Computed values

ordered WSe1.5Te0.5, nanosheet, in-plane uniaxial ε = +3%, ⊥ shortest lattice translation
functional: DFT-PBEsol
in-plane lateral strain: -0.439 %